{"compound": "wurtzite AlN", "space_group": "P63mc", "system": "Si on N's site, charge +2, spin 3/2, about C3v symmetry, nucleus: Al with 4 N at 1.85 to 1.94 Å and 1 Al at 2.61 Å, 4.6 Å from the atom with the most spin, mean of 3 alike", "method": "r2SCAN on HSE06 geometries", "remark": "the isotropic part lacks core polarization", "isotropic component of the aluminum-27 hyperfine interaction [MHz]": 4.38, "²⁷Al anisotropic hyperfine constant b (A∥ = a + 2b) [MHz]": 0.84}
{"compound": "TiO₂ (anatase, (101) surface, no adsorbates)", "system": "ordered monolayer of the thiol C6H6S (R-SH → RS* + H*, R = phenyl, H* on a surface anion), 3.45 molecules per nm², 2 per cell", "method": "rev-vdW-DF2", "mean number of adsorbate–substrate bonds [per molecule]": 1, "average S–Ti bond length (molecule–surface) [angstrom]": 2.42}
{"compound": "gas-phase protolysis Ru(C2H5)Cp(CO)2 + N2H4 → Ru(NH2NH)Cp(CO)2 + C2H6", "method": "PBE0-D3(BJ)//ωB97X-D3(BJ)", "remark": "the same calculation in ωB97M-V missed its lab check on activation energies", "enthalpy barrier at 298 K with respect to the free reactants on the singlet potential energy surface [kJ/mol]": 203.8}
{"compound": "clean W(110)", "system": "reaction HfCp(NMe2)3 → C11H22HfN3* + H* (by C-H scission; HfCp(NMe2)3 = (cyclopentadienyl)tris(dimethylamido)hafnium) at a full inhibitor layer of butanal (bound by butanal → C4H7O* + ½ H2; 4.0 per nm²), 1.48 nm² cell, gas at 10 Pa", "method": "transition-state theory on rev-vdW-DF2//r2SCAN+rVV10", "remark": "not checked against measurements; a product has no bond to the surface, and might desorb; with estimated vibrations", "decadic logarithm of the reverse reaction rate constant, k in s⁻¹, at 250 °C": -1.3}
{"compound": "MoCl₅_ads → MoCl₄_ads + Cl_ads on silicon-terminated Mo₅Si₃(110)", "method": "harmonic transition-state theory on r2SCAN+rVV10//rev-vdW-DF2", "remark": "the same calculation in rev-vdW-DF2 missed its lab check on barriers; it probably has a faster way to split", "200 °C forward rate constant, log10(k/s⁻¹)": 11.5, "300 °C forward rate constant, log10(k/s⁻¹)": 11.8, "400 °C forward rate constant, log10(k/s⁻¹)": 12.0, "log10 of the probability of reaction per surface impingement from the gas at 300 °C": 0.0}
{"compound": "Si(100)-(2×1), with one H on each dimer atom", "system": "reaction Si-H* + SiMe3(NMe2) → Si-NMe2* + SiHMe3 (ligand's swap with surface hydrogen), 1.18 nm² cell", "method": "rev-vdW-DF2//r2SCAN+rVV10", "remark": "not checked against measurements", "forward reaction barrier from the adsorbed state [eV]": 1.53, "apparent activation energy (TS relative to the separated reactants) [eV]": 1.09, "Eb,rev referenced to the adsorbed products [eV]": 1.43, "energetic span of the reaction path, desorption included (largest rise from any state to a later one) [eV]": 1.53}
{"compound": "supported In_4 cluster on bare θ-TaN(0001), Ta-terminated", "system": "unreacted with the surface", "method": "r2SCAN+rVV10", "remark": "this method missed its lab check; a larger cell may hold a lower, longer shape; the program warned about an electronic state; the slab's magnetism may be an artefact", "energy of the heaped or upright form less the flat-lying form [eV]": 1.64}
{"compound": "Pt2Si", "space_group": "I4/mmm", "system": "Si vacancy", "method": "PBEsol + dilute-defect thermodynamics", "remark": "not checked against measurements", "E_f,eff (low T, stoichiometric composition) [eV]": 1.26}
{"compound": "surface dissociation step CH₃CC* + * → CH₂CC* + H* on Al/Rh-terminated RhAl(110)", "method": "harmonic transition-state theory on r2SCAN+rVV10//rev-vdW-DF2", "remark": "the same calculation in rev-vdW-DF2 missed its lab check on barriers", "200 °C forward rate constant, log10(k/s⁻¹)": 1.1, "300 °C forward rate constant, log10(k/s⁻¹)": 3.1, "400 °C forward rate constant, log10(k/s⁻¹)": 4.6, "log10 of the backward rate constant in site⁻¹ s⁻¹ at 300 °C and unit coverages": 5.7}
{"compound": "alpha-quartz silica", "system": "silicon vacancy adjacent to silicon-site carbon, charge -3, spin 1/2, about C1 symmetry, nucleus: Si with 4 O at 1.58 to 1.65 Å, 3.59 Å from the atom with the most spin", "method": "DD-PBE0 on HSE06 geometries", "remark": "HSE06, which gave the structure, may spread the hole too far; the isotropic part lacks core polarization", "²⁹Si isotropic hf coupling (Axx + Ayy + Azz)/3 [MHz]": -18.6, "²⁹Si dipolar hyperfine coupling T (A∥ = a_iso + 2T) [MHz]": -4.29}
{"compound": "ion-pair production in the gas phase (e + Sn(OAc)₂ → Sn(OAc)⁺ + OAc⁻ + e)", "method": "B2GP-PLYP-D3(BJ)//ωB97X-D3(BJ)", "remark": "not checked against measurements", "thermochemical reaction threshold ΔE(0 K) [eV]": 7.57}
{"compound": "Al3Y", "space_group": "P63/mmc", "system": "jump of one host Al atom into a neighboring Al vacancy, 2.74 Å jump with fractional vector -0.43, -0.43, 0", "method": "PBEsol + a wind-force scattering model", "remark": "the same calculation in r2SCAN missed its lab check; its sign is often wrong in transition metals", "electron-wind parameter K = ρZ_wind for I ∥ jump vector, counted negative when the wind drives the atom along the electron flow [μΩ-cm]": -80}
{"compound": "monoclinic HfO₂, space group P21/c, with Ce substituted on 6.25% of the cation sublattice", "system": "clamped to the polar phase's (001) plane at -1% biaxial strain, in its own lowest orientation, one quasi-random Hf30Ce2O64 cell", "method": "r2SCAN+rVV10", "remark": "not checked against measurements", "ΔE relative to the polar Pca2_1 film [meV per formula unit]": -19.2}
{"compound": "the gas-phase reaction IrF3 + H2 → IrHF2 + HF", "method": "PBE0-D3(BJ)", "remark": "not checked against measurements; oxidative addition wasn't searched", "single-step enthalpy barrier at 298 K from separated reactants [kJ/mol]": 1.4, "S(TS) − ΣS(separated reactants) at 298 K and 1 bar, one step [J/(mol K)]": -120}
{"compound": "amorphous oxide of In and Ga in the atomic ratio 1:1", "system": "In atom (with a share of the trapped electrons; neighbours O at 2.10, 2.16, 2.21 and 2.26 Å; nearest metal Ga at 2.53 Å; 4.94 Å from the defect) at interstitial H (charge -1; as a hydroxyl; nearest metals Ga at 2.6 Å, In at 2.6 Å, In at 2.6 Å, In at 2.7 Å and In at 3.2 Å)", "method": "r2SCAN meta-GGA", "remark": "a learned potential made the glass; it may ionize in a larger cell; metals trap two of the electrons, and in HSE06 such forms are almost never as stable as charge +1", "change in s-orbital occupation in the atomic sphere relative to the same atom in the defect-free structure": 0.12}
{"compound": "gas-phase dissociation AsCl2(SMe)⁺ → AsCl2⁺ + SMe", "method": "ωB97M-V//ωB97X-D3(BJ)", "remark": "not checked against measurements", "reaction energy for dissociation at 0 K [eV]": 1.92}
{"compound": "InGaZnO₄ with an amorphous structure", "system": "O atom (bonded to 2 In and 1 Ga at 1.84 to 2.14 Å), defect-free, quenched sample 3", "method": "LAK on r2SCAN geometries", "remark": "such values missed their lab check; a learned potential made the glass", "¹⁷O quadrupolar coupling constant C_Q [MHz]": 4.92}
{"compound": "a-Al₂O₃ (7.2 OH/nm²)", "system": "reaction O-H* + Mo(PhEt)2 → O-Mo(PhEt)(PhEt·H)* (Mo(PhEt)2 = bis(ethylbenzene)molybdenum) at a full inhibitor layer of bis(dimethylamino)dimethylsilane (bound by SiMe2(NMe2)2 + H* → SiC4H12N* + C2H7N; 1.8 per nm²), less one molecule per cell,, 1.11 nm² cell, gas at 10 Pa", "method": "transition-state theory on r2SCAN+rVV10", "remark": "not checked against measurements; an unconfirmed saddle; crowded by its periodic images; one patch of a glass that a learned potential made; the product can fall back, so it assumes a further step that takes 1 s; the slab has a lower form; with estimated vibrations", "log10 of the site-normalised net rate (s⁻¹) at 150 °C, parallel reactions not considered": -15.9, "log10 of the site-normalised net rate (s⁻¹) at 250 °C, parallel reactions not considered": -15.5, "log10 of the site-normalised net rate (s⁻¹) at 350 °C, parallel reactions not considered": -15.6}
{"compound": "splitting of surface-bound NO into adsorbed nitrogen and oxygen atoms on Ir(211)", "method": "harmonic transition-state theory on rev-vdW-DF2", "remark": "this method missed its lab check on barriers; a much lower path may exist; no saddle was found on the path", "200 °C forward rate constant, log10(k/s⁻¹)": 0.9, "300 °C forward rate constant, log10(k/s⁻¹)": 2.9, "400 °C forward rate constant, log10(k/s⁻¹)": 4.3, "log10 of the backward rate constant in site⁻¹ s⁻¹ at 300 °C and unit coverages": -7.9}
{"compound": "wurtzite gallium nitride", "system": "gallium vacancy adjacent to nitrogen-site arsenic, net spin 1 μB at charge 0 and 0 μB at charge -1", "method": "HSE06 hybrid DFT", "remark": "the same atoms are lower as another defect; it has rearranged away from the named sites; one charge is never the lowest (negative U)", "mass-weighted atomic displacement between the relaxed 0 and -1 charge states [amu^½ Å]": 10.62, "maximum atomic displacement between charge states 0 and -1 [angstrom]": 0.96}
{"compound": "hydroxylated β-Ga₂O₃(010) surface (5.8 terminal OH nm⁻², 5.8 bridging OH nm⁻²)", "system": "reaction O-GaMe2* + O → O-GaMe(CH2)* + OH (hydrogen abstraction by a radical; following O-H* + GaMe3 → O-GaMe2* + CH4; the grafted Ga is bonded to one O and one OH of the surface), 1.37 nm² cell", "method": "ωB97M-V//r2SCAN+rVV10", "remark": "not checked against measurements", "energy of adsorption before reaction, with negative values for bound states [eV]": -0.26, "reaction energy ΔE, separated reactants → separated products [eV]": -0.13}
{"compound": "third transition state in the aqueous cleavage of the Si-N bond of Si(OSiH3)3-NHSiH3 (a cluster model of silicon oxynitride) by OH⁻", "system": "3 further explicit waters, etchant at 1 mol/L, associative path; at this point: Si-N breaks and H transfer", "method": "ωB97M-V/SMD//B3LYP-D4", "Wiberg bond index of the Si–N bond to the leaving group": 0.34, "IAO atomic charge at the Si centre [e]": 1.81, "net atomic charge of the leaving N from IAO population analysis [e]": -0.94}
{"compound": "perovskite CaTiO3 with 2 Y for Ca and 2 Al for Ti in 8 formula units", "system": "one quasi-random cell, stress-free, space group P1", "method": "HSE06 on r2SCAN+rVV10 geometries", "remark": "not checked against measurements", "calculated bandgap [eV]": 4.00}
{"compound": "gas-phase reaction Ru(EtCp)Me(CO)2 + SiH4 → Ru(EtCp)H(CO)2 + SiH3Me", "method": "transition-state theory on ωB97M-V//PBE0-D3(BJ)", "remark": "not checked against measurements; oxidative addition wasn't searched", "log10 of the pseudo-first-order rate constant in s⁻¹ at 100 Pa of co-reactant and 200 °C": -22.2, "log10 of the pseudo-first-order rate constant in s⁻¹ at 100 Pa of co-reactant and 300 °C": -17.9, "log10 of the pseudo-first-order rate constant in s⁻¹ at 100 Pa of co-reactant and 400 °C": -14.9}
{"compound": "elementary step CH₃N(C)CH₂CH₂N* → CH₃NCH₂CH₂N* + C* on NiAl(110) with mixed Al/Ni termination", "method": "rev-vdW-DF2", "remark": "this method missed its lab check", "activation barrier relative to the adsorbed reactant [eV]": 1.17}
{"compound": "amorphous HfO2 on amorphous In2O3", "system": "O atom (bonded to 1 H at 0.97 Å and 2 In at 2.17 to 2.18 Å; bonded to the added H; 5.6 Å into the amorphous In2O3 from the interface) at an O vacancy with added 2 H (charge +4; 2.1 Å into the amorphous In2O3 from the interface) in a stack", "method": "r2SCAN ΔSCF on HSE06 geometries", "remark": "atoms' shifts narrowly missed their lab check; one small model of the interface; the passivant doesn't stay bonded at the defect", "XPS binding-energy shift of O 1s from the same atom's defect-free value [eV]": 3.00}
{"compound": "V_Ga near the interface of pseudomorphic Al₀.₅Ga₀.₅N on GaN(0001)", "system": "6.0 Å into the Al0.5Ga0.5N from interface 2, the N face, (000-1), of GaN against Al0.5Ga0.5N, at a site bonded to 4 N", "method": "HSE06 hybrid DFT", "remark": "one site in one model; a nearby site is lower; a lower state of another sort isn't counted; this method missed its lab check", "spacing of the (q/q−1) and (q+1/q) charge transition levels, U_eff = ε(q/q−1) − ε(q+1/q), at q = -2 [eV]": 0.37}
{"compound": "an isolated pair of neutral Te and W atoms", "system": "lowest electronic state found, spin-unrestricted", "method": "scalar-relativistic r2SCAN", "total spin squared ⟨S²⟩ at an interatomic distance of 1.5 Å": 2.01, "total spin squared ⟨S²⟩ at an interatomic distance of 1.6 Å": 1.01, "total spin squared ⟨S²⟩ at an interatomic distance of 1.8 Å": 1.01, "total spin squared ⟨S²⟩ at an interatomic distance of 2 Å": 1.01, "total spin squared ⟨S²⟩ at an interatomic distance of 2.2 Å": 6.09, "total spin squared ⟨S²⟩ at an interatomic distance of 2.4 Å": 6.19}
{"compound": "gas-phase reaction Pt(CH3)2(CO)2 → Pt(CH3)(CO)2 + CH3", "method": "optB88-vdW//PBE0-D3(BJ)", "remark": "not checked against measurements", "298 K enthalpy of reaction [kJ/mol]": 247.9}
{"compound": "aqueous conversion of [Cu(C2H8N2)(OH)] (distorted T-shaped, singlet, ligand bound by 2 amine N) to [Cu(C2H8N2)(OH)] (linear, singlet, ligand bound by 1 amine N)", "system": "ligand, in any protonation state: ethylenediamine", "method": "LC-ωPBE-D3(BJ)/SMD//B3LYP-D4 with no outer waters", "remark": "not checked against measurements", "standard Gibbs free energy change at 25 °C [kJ/mol]": 0.7}
{"compound": "(100)-oriented HfF₄ surface", "system": "reaction Hf* + 4 F* + 3 Zn(C2H5)2(g) → Hf vacancy + HfF(C2H5)3(g) + 3 ZnF(C2H5)(g) at a top Hf atom (originally bonded to 6 F), 1.52 nm² cell", "method": "HSE06-D3(BJ)//r2SCAN+rVV10", "remark": "r2SCAN+rVV10 missed its lab check on which materials etch", "overall reaction energy per atom removed [eV]": 6.71}
{"compound": "reaction AlCl* + H* → Al* + HCl* on Al-terminated θ-CuAl2(001)", "method": "r2SCAN+rVV10//rev-vdW-DF2", "remark": "the same calculation in rev-vdW-DF2 missed its lab check; only an estimate, as no saddle converged; the top lies below the separated reactants or products", "activation energy Ea (reference: reactants adsorbed separately) [eV]": 1.21}